DFT results

gaseous WBr5, name: tungsten pentabromide by ωB97M-V//ωB97X-D3(BJ) => W 5d share of the extra electron's orbital in the relaxed anion 67 %, Br 4p share of the extra electron's orbital in the relaxed anion 31 %, root-mean-square radius of the extra electron's orbital in the relaxed anion 1.8 Å
the reaction Al(CH3)* + H* → Al* + CH4* on Al/Sc-terminated Al3Sc(111) by RPBE//rev-vdW-DF2 => activation barrier from the separately adsorbed reactants 2.08 eV
orthorhombic Sc3NiC4 in Immm, #71, relaxed using the r2SCAN functional, a the shortest axis and c the longest by r²SCAN + Boltzmann transport with a constant mean free path (remark: not checked against measurements) => transverse orbital magnetoresistance Δρ/ρ (averaged over three axes, with field times mean free path at 100 T nm) 1.4 %, transverse orbital magnetoresistance Δρ/ρ (averaged over three axes, with field times mean free path at 1000 T nm) 55 %, longitudinal orbital magnetoresistance Δρ/ρ (averaged over three axes, with field times mean free path at 100 T nm) 0.28 %, longitudinal orbital magnetoresistance Δρ/ρ (averaged over three axes, with field times mean free path at 1000 T nm) 6.5 %
amorphous SiO2 slab bearing 4.1 OH per square nanometer of surface, gain peak (mostly the symmetric C-H stretch of CH3 bonded to O) in the infrared difference spectrum (after less before, reacting groups only, field normal to the surface, 20 cm-1 line width) of the step O-H* + Si(nPr)(OMe)3 → O-Si(nPr)(OMe)2* + MeOH, cell covering 1.5 square nanometres by r²SCAN+rVV10 (remark: such values missed their lab check in r2SCAN+rVV10; one small patch, and a learned potential made the glass; the product may have lower forms) => harmonic wavenumber 3012 cm-1
fluorine-terminated bixbyite-type Y2O3(111) with a F surface density of 3.1 nm⁻², reaction Y* + 3 F* + Sn(acac)2(g) → Y vacancy + YF2(acac)(g) + SnF(acac)(g) at a top Y atom (originally bonded to 3 O and 3 F), simulation cell with a 1.94 nm² cross-section parallel to the surface by HSE06-D3(BJ)//r²SCAN+rVV10 (remark: r2SCAN+rVV10 missed its lab check on which materials etch) => overall reaction energy per atom removed 7.46 eV
amorphous In-Ga-Zn-O (In:Ga:Zn = 2:1:2), O atom (bonded to 1 In and 2 Zn; 3.38 Å from the defect) at an O vacancy (charge +2; the missing O was bonded to 1 In and 3 Zn; nearest metals Zn at 1.8 Å, Zn at 2.7 Å, In at 3.1 Å, Zn at 3.5 Å and Ga at 3.6 Å) by HSE06 on r²SCAN geometries (remark: such values missed their lab check; a learned potential made the glass; includes a lasting rearrangement of the glass) => quadrupole coupling C_Q of ¹⁷O 3.88 MHz
gaseous GaMe2(NiPr2), name: (diisopropylamido)dimethylgallium by ωB97X-D3(BJ) => Hirshfeld charge on the Ga atom 0.49 e, Hirshfeld charge on each methyl ligand -0.17 e, Hirshfeld charge on the diisopropylamido ligand -0.17 e
substoichiometric antipolar Pbca Hf0.75Zr0.25O2 missing 1.56% of its oxygen atoms, with the vacancies uncompensated, unstressed, disorder represented by a single Hf24Zr8O63 quasirandom cell by DFT (LDA) (remark: not checked against measurements) => shortest edge of the pseudocubic cell 4.958 Å, middle edge of the pseudocubic cell 4.999 Å, longest edge of the pseudocubic cell 5.186 Å
O-site F in amorphous In-Ga mixed oxide ([In]:[Ga] = 1:1), at an O site originally bonded to Ga at 1.82 Å, In at 2.03 Å, Ga at 2.11 Å, Fermi level at the conduction band minimum, against ½F2 and ½O2 by HSE06 (relaxed in HSE06) (remark: a learned potential made the glass; not checked against measurements; one site in one model; the ion has left its site, so it's more like an interstitial near a neutral vacancy; includes a lasting rearrangement of the glass) => formation energy (charge -1) 0.14 eV
clean (-111)-oriented monoclinic ZrO2 surface, C atom (in C2H6N; bonded to 3 H and N; C-N 1.44 Å) of reacted Zr(NMe2)4 (split into C6H18N3Zr (on O and Zr) and C2H6N (on Zr)), adsorbed at a surface density of 0.75 × 10¹⁴ per cm² by r²SCAN+rVV10 (remark: other products may be lower) => shortest bond length C-H 1.09 Å, longest bond length C-H 1.11 Å, height above the adsorbate-free surface's top heavy atom 1.6 Å
interstitial H in non-crystalline InGaZnO4, averaged over 4 sites surrounded by 2 In by DFT-HSE06 (remark: a learned potential made the glass; not checked against measurements; in r2SCAN it would probably ionise first at some sites; a larger cell would probably lower r2SCAN's barrier at most sites) => lowest single-hop barrier (charge -1, from H on metal to a hydroxyl) 1.08 eV
gas-phase oxidative addition RhCp(CO) + H2O → RhHCp(OH)(CO) by transition-state theory with Eckart tunneling on r²SCAN-D4//ωB97X-D3(BJ) (remark: the same calculation in ωB97M-V missed its lab check on rates; may be far slower at low pressure) => log10 of the rate constant in cm³ molecule⁻¹ s⁻¹ (100 °C, high-pressure limit) -12.1, log10 of the rate constant in cm³ molecule⁻¹ s⁻¹ (200 °C, high-pressure limit) -12.5, log10 of the rate constant in cm³ molecule⁻¹ s⁻¹ (300 °C, high-pressure limit) -12.6, log10 of the rate constant in cm³ molecule⁻¹ s⁻¹ (400 °C, high-pressure limit) -12.7
gas-phase reaction Ir(allyl)(cod) → Ir(allyl) + cod, cod: 1,5-cyclooctadiene by a collision-limit estimate on r²SCAN-D4//PBE0-D3(BJ) (remark: not checked against measurements) => log10 of an upper bound on the high-pressure rate constant in s⁻¹ (200 °C) -23.7, log10 of an upper bound on the high-pressure rate constant in s⁻¹ (300 °C) -16.0, log10 of an upper bound on the high-pressure rate constant in s⁻¹ (400 °C) -10.7
gas-phase dissociation BMeBr⁻ → BMe + Br⁻ by ωB97M-V//ωB97X-D3(BJ) (remark: not checked against measurements) => dissociation energy at 0 K 0.76 eV
Zn_Al near the a-Al2O3/a-InGaZn4O7 interface, d = 2.1 Å from interface 1 into a-Al2O3, local coordination 4 × O by DFT-HSE06 (remark: one site in one model; shallow levels aren't counted) => stable charge across the gap of amorphous InGaZn4O7 -1 e
an isolated pair of neutral Rh and Hf atoms, lowest electronic state found, the interaction energy over the bare nuclei's repulsion by scalar-relativistic r²SCAN (remark: not checked against measurements; lacks spin-orbit coupling, which matters here) => screening function (1.8 Å apart) -0.000120, screening function (2 Å apart) -0.000213